crystal	space group	method	result	experimental value
ZnS	P3m1, No. 156	r²SCAN	linear pressure coefficient of E$_g$ 58.7 meV/GPa; theoretical dE_g/d ln V -4.61 eV; theoretical rate of change of the minimum vertical gap with the natural logarithm of volume -4.61 eV; incompressibility K 78.5 GPa	ZnS (phase not stated): pressure slope of the gap 64 meV/GPa (linear coefficient), bulk modulus 77 GPa
CuAsCl	R$\bar{3}$m, No. 166	r2SCAN+rVV10 shifted to the HSE06 gap	ordinary index n$_o$ at 589 nm (E ⊥ c) 2.58; index of refraction for c-polarized light (589 nm) 3.31	-